Computed values

Within r2SCAN meta-GGA, δ-VPO5 (+1% uniaxial strain along [001]) is found to have a CBM effective mass of 2.97 m_e.

Within DFT (PBEsol), YInSe2 (Cccm) is found to have a calculated bandgap energy of 0.00 eV.

BiIn2Te (R-3m) was studied in r2SCAN meta-GGA, where its bulk modulus B0 equals 47 GPa.

XeCl4 (I4/m) (at 4 GPa) was studied in HLE17, where its mh* (harmonic average over directions) equals 1.655 m_e.

Within vdW-DF-C09, MgAg2SiS4 (Pmn2_1) is found to have a calculated bandgap energy of 1.74 eV.

Within LAK, AlPtSr (P2_13) is found to have a D(E) averaged from about 0.4 eV below to about 0.4 eV above EF of 0.472 states/eV per atom.

Within HSEsol, HfSr2O4 (I4/mmm) (at 15 GPa) is found to have a calculated bandgap energy of 5.23 eV.

ScLaSe3 (P21/m) was studied in DFT-LDA, where its mh* (harmonic average over directions) equals 0.339 m_e.